DFT results

HSE06 on r2SCAN geometries gives an O atom (neighbours Ga at 1.87 Å (which has 4 O), Ga at 1.88 Å (3 O), Ga at 2.10 Å (6 O); 2.67 Å from the defect) at an O vacancy (charge +1; the missing O was bonded to 2 In and 2 Ga; nearest metals Ga at 1.8 Å, In at 2.5 Å, Ga at 2.6 Å, In at 2.8 Å and Ga at 3.4 Å) in amorphous In-Ga-O with In:Ga = 2:1 (remark: not checked against measurements; a learned potential made the glass; it may ionize in a larger cell; this form is never the stable one in HSE06) an isotropic hyperfine interaction constant of the ¹⁷O nucleus of -85.0 MHz, a principal ¹⁷O hyperfine coupling constant of smallest magnitude of -73.0 MHz, a ¹⁷O hyperfine tensor eigenvalue of second-largest magnitude of -74.0 MHz and a principal value of A(¹⁷O) with the largest magnitude of -109 MHz.
HSE06 on r2SCAN geometries gives an O atom (neighbours In at 2.22 Å (which has 4 O), In at 2.23 Å (5 O), In at 2.28 Å (5 O), In at 2.48 Å (6 O); 2.76 Å from the defect) at an O vacancy holding one H (charge 0; as H on metal; the missing O was bonded to 4 In; nearest metals In at 1.9 Å, In at 2.3 Å, Zn at 2.6 Å, In at 2.8 Å and In at 2.9 Å) in non-crystalline In–Ga–Zn oxide with [In]:[Ga]:[Zn] = 10:1:1 (remark: not checked against measurements; a learned potential made the glass; it may ionize in a larger cell; this form is never the stable one in HSE06) an isotropic hyperfine interaction constant of the ¹⁷O nucleus of -50.3 MHz, a principal ¹⁷O hyperfine coupling constant of smallest magnitude of -34.0 MHz, a ¹⁷O hyperfine tensor eigenvalue of second-largest magnitude of -34.6 MHz and a principal value of A(¹⁷O) with the largest magnitude of -82.2 MHz.
HSE06 on r2SCAN geometries gives an O atom (neighbours Ga at 1.90 Å (which has 4 O), Zn at 2.00 Å (4 O), Zn at 2.10 Å (4 O), In at 2.20 Å (3 O); 3.19 Å from the defect) at an O vacancy (charge +1; the missing O was bonded to 2 In and 2 Zn; nearest metals In at 1.9 Å, Zn at 2.1 Å, In at 2.4 Å, Zn at 2.5 Å and Zn at 3.5 Å) in non-crystalline In–Ga–Zn oxide with [In]:[Ga]:[Zn] = 2:1:3 (remark: not checked against measurements; a learned potential made the glass; this form is never the stable one in HSE06) an isotropic hyperfine interaction constant of the ¹⁷O nucleus of -46.0 MHz, a principal ¹⁷O hyperfine coupling constant of smallest magnitude of -35.9 MHz, a ¹⁷O hyperfine tensor eigenvalue of second-largest magnitude of -36.1 MHz and a principal value of A(¹⁷O) with the largest magnitude of -66.0 MHz.
LAK on r2SCAN geometries gives an O atom (neighbours Zn at 1.83 Å (which has 3 O), Zn at 2.00 Å (4 O), Zn at 2.01 Å (4 O), Zn at 2.18 Å (4 O); 2.49 Å from the defect) at an O vacancy (charge +1; the missing O was bonded to 4 Zn; nearest metals Zn at 2.0 Å, Zn at 2.0 Å, Zn at 2.1 Å, Zn at 2.2 Å and Zn at 2.8 Å) in amorphous Ga-Zn-O with Ga:Zn = 1:5 (remark: not checked against measurements; a learned potential made the glass; it may ionize in a larger cell; this form is never the stable one in HSE06) an isotropic hyperfine interaction constant of the ¹⁷O nucleus of -46.8 MHz, a principal ¹⁷O hyperfine coupling constant of smallest magnitude of -41.5 MHz, a ¹⁷O hyperfine tensor eigenvalue of second-largest magnitude of -41.6 MHz and a principal value of A(¹⁷O) with the largest magnitude of -57.2 MHz.
LAK on r2SCAN geometries gives an O atom (neighbours Zn at 1.96 Å (which has 4 O), Zn at 2.10 Å (5 O), In at 2.12 Å (4 O), In at 2.22 Å (6 O); 3.19 Å from the defect) at an O vacancy (charge +1; the missing O was bonded to 3 In and 1 Zn; nearest metals In at 2.0 Å, In at 2.3 Å, Zn at 2.4 Å, In at 2.4 Å and Zn at 3.2 Å) in non-crystalline In–Ga–Zn oxide with [In]:[Ga]:[Zn] = 4:1:1 (remark: not checked against measurements; a learned potential made the glass; it may ionize in a larger cell; this form is never the stable one in HSE06) an isotropic hyperfine interaction constant of the ¹⁷O nucleus of -41.4 MHz, a principal ¹⁷O hyperfine coupling constant of smallest magnitude of -33.4 MHz, a ¹⁷O hyperfine tensor eigenvalue of second-largest magnitude of -33.7 MHz and a principal value of A(¹⁷O) with the largest magnitude of -57.0 MHz.
HSE06 on r2SCAN geometries predicts that an O atom (neighbours Zn at 1.90 Å (which has 4 O), Zn at 2.00 Å (3 O), Zn at 2.02 Å (5 O), In at 2.09 Å (6 O); 3.14 Å from the defect) at an O vacancy (charge +1; the missing O was bonded to 4 Zn; nearest metals Zn at 1.8 Å, Zn at 2.1 Å, Zn at 2.7 Å, Zn at 2.8 Å and Ga at 3.5 Å) in amorphous In-Ga-Zn oxide (In:Ga:Zn = 1:3:6) (remark: not checked against measurements; a learned potential made the glass; this form is never the stable one in HSE06) has an isotropic hyperfine interaction constant of the ¹⁷O nucleus of -44.3 MHz, a principal ¹⁷O hyperfine coupling constant of smallest magnitude of -36.5 MHz, a ¹⁷O hyperfine tensor eigenvalue of second-largest magnitude of -36.7 MHz and a principal value of A(¹⁷O) with the largest magnitude of -59.6 MHz.
DFT-r2SCAN predicts that an O atom (neighbours In at 2.09 Å (which has 4 O), In at 2.19 Å (5 O), In at 2.37 Å (6 O), In at 2.46 Å (6 O); 2.35 Å from the defect) at an O vacancy (charge +1; the missing O was bonded to 4 In; nearest metals In at 2.0 Å, In at 2.2 Å, In at 2.3 Å, In at 2.7 Å and In at 3.4 Å) in non-crystalline In2O3 (remark: not checked against measurements; a learned potential made the glass; it may ionize in a larger cell; this form is never the stable one in HSE06) has an isotropic hyperfine interaction constant of the ¹⁷O nucleus of -35.8 MHz, a principal ¹⁷O hyperfine coupling constant of smallest magnitude of -27.3 MHz, a ¹⁷O hyperfine tensor eigenvalue of second-largest magnitude of -27.4 MHz and a principal value of A(¹⁷O) with the largest magnitude of -52.6 MHz.
HSE06 on r2SCAN geometries gives an O atom (neighbours Ga at 1.81 Å (which has 3 O), Ga at 1.86 Å (4 O), In at 2.23 Å (6 O); 3.09 Å from the defect) at an O vacancy (charge +1; the missing O was bonded to 2 In and 2 Ga; nearest metals Ga at 1.9 Å, In at 2.0 Å, In at 2.6 Å, Ga at 2.7 Å and Zn at 3.0 Å) in non-crystalline In–Ga–Zn oxide with [In]:[Ga]:[Zn] = 2:3:1 (remark: not checked against measurements; a learned potential made the glass; this form is never the stable one in HSE06) an isotropic hyperfine interaction constant of the ¹⁷O nucleus of -54.0 MHz, a principal ¹⁷O hyperfine coupling constant of smallest magnitude of -37.0 MHz, a ¹⁷O hyperfine tensor eigenvalue of second-largest magnitude of -37.7 MHz and a principal value of A(¹⁷O) with the largest magnitude of -87.3 MHz.
LAK on r2SCAN geometries predicts that an O atom (neighbours Ga at 1.82 Å (which has 3 O), Zn at 1.91 Å (4 O), Zn at 1.91 Å (4 O); 3.28 Å from the defect) at an O vacancy (charge +1; the missing O was bonded to 1 Ga and 2 Zn; nearest metals Ga at 1.8 Å, Zn at 1.9 Å, Zn at 2.2 Å, Zn at 3.2 Å and Zn at 3.5 Å) in low-density a-InGaZnO4 (ρ = 5.53 g/cm³) (remark: not checked against measurements; a learned potential made the glass; this form is never the stable one in HSE06) has an isotropic hyperfine interaction constant of the ¹⁷O nucleus of -78.0 MHz, a principal ¹⁷O hyperfine coupling constant of smallest magnitude of -66.0 MHz, a ¹⁷O hyperfine tensor eigenvalue of second-largest magnitude of -66.0 MHz and a principal value of A(¹⁷O) with the largest magnitude of -101 MHz.
DFT-r2SCAN gives an O atom (neighbours Zn at 2.05 Å (which has 5 O), In at 2.17 Å (4 O), In at 2.22 Å (4 O), In at 2.23 Å (5 O); 1.99 Å from the defect) at an O vacancy (charge +1; the missing O was bonded to 2 In and 1 Zn; nearest metals In at 1.6 Å, Zn at 2.1 Å, In at 2.5 Å, In at 2.6 Å and Zn at 2.7 Å) in amorphous In-Zn-O with In:Zn = 5:1 (remark: not checked against measurements; a learned potential made the glass; it may ionize in a larger cell; this form is never the stable one in HSE06) an isotropic hyperfine interaction constant of the ¹⁷O nucleus of -88.0 MHz, a principal ¹⁷O hyperfine coupling constant of smallest magnitude of -72.0 MHz, a ¹⁷O hyperfine tensor eigenvalue of second-largest magnitude of -73.0 MHz and a principal value of A(¹⁷O) with the largest magnitude of -118 MHz.
LAK on r2SCAN geometries gives an O atom (neighbours In at 2.10 Å (which has 6 O), In at 2.12 Å (4 O), In at 2.18 Å (6 O); 3.3 Å from the defect) at an O vacancy (charge +1; the missing O was bonded to 2 In and 2 Zn; nearest metals Zn at 1.9 Å, In at 2.0 Å, In at 2.1 Å, Zn at 2.3 Å and Zn at 3.1 Å) in amorphous In-Zn-O with In:Zn = 1:1 (remark: not checked against measurements; a learned potential made the glass; it may ionize in a larger cell; this form is never the stable one in HSE06) an isotropic hyperfine interaction constant of the ¹⁷O nucleus of -35.5 MHz, a principal ¹⁷O hyperfine coupling constant of smallest magnitude of -26.1 MHz, a ¹⁷O hyperfine tensor eigenvalue of second-largest magnitude of -26.2 MHz and a principal value of A(¹⁷O) with the largest magnitude of -54.3 MHz.
DFT-r2SCAN gives an O atom (neighbours Zn at 2.04 Å (which has 4 O), In at 2.13 Å (4 O), In at 2.22 Å (6 O), In at 2.31 Å (6 O); 2.98 Å from the defect) at an O vacancy (charge +1; the missing O was bonded to 4 In; nearest metals In at 1.9 Å, In at 2.1 Å, In at 2.5 Å, Zn at 2.9 Å and In at 2.9 Å) in amorphous In-Zn-O with In:Zn = 1:2 (remark: not checked against measurements; a learned potential made the glass; it may ionize in a larger cell; this form is never the stable one in HSE06) an isotropic hyperfine interaction constant of the ¹⁷O nucleus of -61.2 MHz, a principal ¹⁷O hyperfine coupling constant of smallest magnitude of -48.2 MHz, a ¹⁷O hyperfine tensor eigenvalue of second-largest magnitude of -48.7 MHz and a principal value of A(¹⁷O) with the largest magnitude of -86.6 MHz.
LAK on r2SCAN geometries gives an O atom (neighbours In at 2.14 Å (which has 6 O), In at 2.15 Å (5 O), In at 2.20 Å (5 O), In at 2.53 Å (5 O); 2.52 Å from the defect) at an O vacancy (charge +1; the missing O was bonded to 3 In; nearest metals In at 2.0 Å, In at 2.0 Å, In at 2.2 Å, Ga at 3.5 Å and Zn at 3.7 Å) in non-crystalline In–Ga–Zn oxide with [In]:[Ga]:[Zn] = 3:1:2 (remark: not checked against measurements; a learned potential made the glass; this form is never the stable one in HSE06) an isotropic hyperfine interaction constant of the ¹⁷O nucleus of -76.3 MHz, a principal ¹⁷O hyperfine coupling constant of smallest magnitude of -68.1 MHz, a ¹⁷O hyperfine tensor eigenvalue of second-largest magnitude of -69.0 MHz and a principal value of A(¹⁷O) with the largest magnitude of -91.7 MHz.
DFT-r2SCAN predicts that an O atom (neighbours Ga at 1.86 Å (which has 4 O), Zn at 1.96 Å (4 O), Zn at 1.97 Å (4 O), Zn at 2.49 Å (5 O); 2.42 Å from the defect) at an O vacancy (charge +1; the missing O was bonded to 2 Ga and 1 Zn; nearest metals Zn at 1.8 Å, Ga at 1.9 Å, Ga at 2.3 Å, Zn at 2.8 Å and Ga at 3.4 Å) in amorphous Ga-Zn-O with Ga:Zn = 1:2 (remark: not checked against measurements; a learned potential made the glass; it may ionize in a larger cell; this form is never the stable one in HSE06) has an isotropic hyperfine interaction constant of the ¹⁷O nucleus of -97.0 MHz, a principal ¹⁷O hyperfine coupling constant of smallest magnitude of -81.0 MHz, a ¹⁷O hyperfine tensor eigenvalue of second-largest magnitude of -81.0 MHz and a principal value of A(¹⁷O) with the largest magnitude of -130 MHz.
DFT-r2SCAN predicts that an O atom (neighbours Ga at 1.85 Å (which has 4 O), Ga at 1.85 Å (3 O), Zn at 2.04 Å (4 O); 2.52 Å from the defect) at an O vacancy (charge +1; the missing O was bonded to 2 Ga and 2 Zn; nearest metals Ga at 1.7 Å, Zn at 2.0 Å, Ga at 2.5 Å, Zn at 2.7 Å and Zn at 2.9 Å) in amorphous Ga-Zn oxide (Ga:Zn = 1:1) (remark: not checked against measurements; a learned potential made the glass; this form is never the stable one in HSE06) has an isotropic hyperfine interaction constant of the ¹⁷O nucleus of -85.0 MHz, a principal ¹⁷O hyperfine coupling constant of smallest magnitude of -73.0 MHz, a ¹⁷O hyperfine tensor eigenvalue of second-largest magnitude of -74.0 MHz and a principal value of A(¹⁷O) with the largest magnitude of -108 MHz.
HSE06 on r2SCAN geometries gives an O atom (neighbours Ga at 1.82 Å (which has 4 O), Zn at 1.89 Å (4 O), In at 2.04 Å (3 O); 3.11 Å from the defect) at an O vacancy (charge +1; the missing O was bonded to 1 In, 1 Ga and 1 Zn; nearest metals In at 1.9 Å, Zn at 2.0 Å, Ga at 2.6 Å, Ga at 3.7 Å and Ga at 3.9 Å) in non-crystalline In–Ga–Zn oxide with [In]:[Ga]:[Zn] = 1:2:1 (remark: not checked against measurements; a learned potential made the glass; this form is never the stable one in HSE06) an isotropic hyperfine interaction constant of the ¹⁷O nucleus of -42.4 MHz, a principal ¹⁷O hyperfine coupling constant of smallest magnitude of -31.1 MHz, a ¹⁷O hyperfine tensor eigenvalue of second-largest magnitude of -31.6 MHz and a principal value of A(¹⁷O) with the largest magnitude of -64.5 MHz.
DFT-r2SCAN predicts that an O atom (neighbours In at 2.07 Å (which has 4 O), In at 2.22 Å (5 O), In at 2.25 Å (6 O), In at 2.35 Å (6 O); 2.72 Å from the defect) at an O vacancy (charge +1; the missing O was bonded to 3 In; nearest metals In at 2.1 Å, In at 2.1 Å, In at 2.1 Å, Ga at 3.5 Å and In at 3.8 Å) in amorphous In-Ga-Zn oxide (In:Ga:Zn = 3:1:1) (remark: not checked against measurements; a learned potential made the glass; this form is never the stable one in HSE06) has an isotropic hyperfine interaction constant of the ¹⁷O nucleus of -63.2 MHz, a principal ¹⁷O hyperfine coupling constant of smallest magnitude of -47.8 MHz, a ¹⁷O hyperfine tensor eigenvalue of second-largest magnitude of -49.0 MHz and a principal value of A(¹⁷O) with the largest magnitude of -92.9 MHz.
HSE06 on r2SCAN geometries predicts that an O atom (neighbours Ga at 1.81 Å (which has 5 O), Ga at 1.81 Å (4 O), Ga at 2.28 Å (4 O); 4.45 Å from the defect) at an O vacancy holding one H (charge 0; as H on metal; the missing O was bonded to 3 Ga; nearest metals Ga at 1.8 Å, Ga at 1.9 Å, Ga at 2.3 Å, Ga at 2.9 Å and Ga at 3.3 Å) in amorphous Ga-Zn oxide (Ga:Zn = 5:1) (remark: not checked against measurements; a learned potential made the glass; this form is never the stable one in HSE06) has an isotropic hyperfine interaction constant of the ¹⁷O nucleus of -37.5 MHz, a principal ¹⁷O hyperfine coupling constant of smallest magnitude of -29.3 MHz, a ¹⁷O hyperfine tensor eigenvalue of second-largest magnitude of -29.4 MHz and a principal value of A(¹⁷O) with the largest magnitude of -53.8 MHz.
LAK on r2SCAN geometries predicts that an O atom (neighbours Ga at 1.88 Å (which has 5 O), Ga at 1.91 Å (3 O), Ga at 2.02 Å (5 O); 2.14 Å from the defect) at an O vacancy (charge +1; the missing O was bonded to 3 Ga; nearest metals Ga at 1.7 Å, Ga at 2.1 Å, Ga at 2.4 Å, Ga at 2.6 Å and Ga at 3.3 Å) in amorphous Ga2O3 (remark: not checked against measurements; a learned potential made the glass; this form is never the stable one in HSE06) has an isotropic hyperfine interaction constant of the ¹⁷O nucleus of -55.3 MHz, a principal ¹⁷O hyperfine coupling constant of smallest magnitude of -42.6 MHz, a ¹⁷O hyperfine tensor eigenvalue of second-largest magnitude of -42.7 MHz and a principal value of A(¹⁷O) with the largest magnitude of -80.7 MHz.
HSE06 on r2SCAN geometries gives an O atom (neighbours Ga at 1.86 Å (which has 3 O), Ga at 1.90 Å (5 O), Ga at 1.90 Å (4 O); 2.12 Å from the defect) at an O vacancy (charge +1; the missing O was bonded to 3 Ga; nearest metals Ga at 1.6 Å, Ga at 1.8 Å, Ga at 2.4 Å, Ga at 3.6 Å and Ga at 3.7 Å) in non-crystalline In–Ga–Zn oxide with [In]:[Ga]:[Zn] = 1:4:1 (remark: not checked against measurements; a learned potential made the glass; this form is never the stable one in HSE06) an isotropic hyperfine interaction constant of the ¹⁷O nucleus of -70.5 MHz, a principal ¹⁷O hyperfine coupling constant of smallest magnitude of -59.2 MHz, a ¹⁷O hyperfine tensor eigenvalue of second-largest magnitude of -59.9 MHz and a principal value of A(¹⁷O) with the largest magnitude of -92.3 MHz.
DFT-r2SCAN predicts that an O atom (neighbours Ga at 1.84 Å (which has 4 O), Ga at 1.84 Å (3 O), In at 2.19 Å (6 O); 2.59 Å from the defect) at an O vacancy (charge +1; the missing O was bonded to 3 Ga; nearest metals Ga at 1.7 Å, Ga at 1.8 Å, Ga at 2.3 Å, Ga at 2.7 Å and Ga at 3.4 Å) in amorphous In-Ga oxide (In:Ga = 1:5) (remark: not checked against measurements; a learned potential made the glass; the structure isn't a minimum in HSE06; this form is never the stable one in HSE06) has an isotropic hyperfine interaction constant of the ¹⁷O nucleus of -49.5 MHz, a principal ¹⁷O hyperfine coupling constant of smallest magnitude of -37.2 MHz, a ¹⁷O hyperfine tensor eigenvalue of second-largest magnitude of -37.7 MHz and a principal value of A(¹⁷O) with the largest magnitude of -73.6 MHz.
DFT-r2SCAN predicts that an O atom (neighbours In at 2.11 Å (which has 5 O), In at 2.11 Å (6 O), In at 2.14 Å (4 O); 2.98 Å from the defect) at an O vacancy (charge +1; the missing O was bonded to 3 In; nearest metals In at 1.9 Å, In at 2.2 Å, In at 2.3 Å, Ga at 3.0 Å and Zn at 3.1 Å) in non-crystalline In–Ga–Zn oxide with [In]:[Ga]:[Zn] = 4:2:3 (remark: not checked against measurements; a learned potential made the glass; it may ionize in a larger cell; this form is never the stable one in HSE06) has an isotropic hyperfine interaction constant of the ¹⁷O nucleus of -53.4 MHz, a principal ¹⁷O hyperfine coupling constant of smallest magnitude of -43.6 MHz, a ¹⁷O hyperfine tensor eigenvalue of second-largest magnitude of -44.1 MHz and a principal value of A(¹⁷O) with the largest magnitude of -72.5 MHz.
LAK on r2SCAN geometries predicts that an O atom (neighbours Zn at 1.91 Å (which has 4 O), Zn at 1.96 Å (4 O), In at 2.05 Å (3 O); 3.22 Å from the defect) at an O vacancy (charge +1; the missing O was bonded to 1 In and 2 Zn; nearest metals Zn at 1.8 Å, In at 1.9 Å, Zn at 1.9 Å, Zn at 2.9 Å and In at 3.0 Å) in non-crystalline In–Ga–Zn oxide with [In]:[Ga]:[Zn] = 1:1:4 (remark: not checked against measurements; a learned potential made the glass; this form is never the stable one in HSE06) has an isotropic hyperfine interaction constant of the ¹⁷O nucleus of -27.0 MHz, a principal ¹⁷O hyperfine coupling constant of smallest magnitude of -11.0 MHz, a ¹⁷O hyperfine tensor eigenvalue of second-largest magnitude of -11.6 MHz and a principal value of A(¹⁷O) with the largest magnitude of -58.4 MHz.
LAK on r2SCAN geometries predicts that an O atom (neighbours In at 2.11 Å (which has 4 O), Zn at 2.12 Å (5 O), In at 2.16 Å (6 O), Zn at 2.19 Å (4 O); 2.54 Å from the defect) at an O vacancy (charge +1; the missing O was bonded to 3 In; nearest metals In at 1.9 Å, In at 2.2 Å, In at 2.9 Å, Zn at 3.1 Å and Zn at 3.2 Å) in amorphous In-Zn-O with In:Zn = 1:5 (remark: not checked against measurements; a learned potential made the glass; it may ionize in a larger cell; this form is never the stable one in HSE06) has an isotropic hyperfine interaction constant of the ¹⁷O nucleus of -54.5 MHz, a principal ¹⁷O hyperfine coupling constant of smallest magnitude of -42.8 MHz, a ¹⁷O hyperfine tensor eigenvalue of second-largest magnitude of -43.7 MHz and a principal value of A(¹⁷O) with the largest magnitude of -76.9 MHz.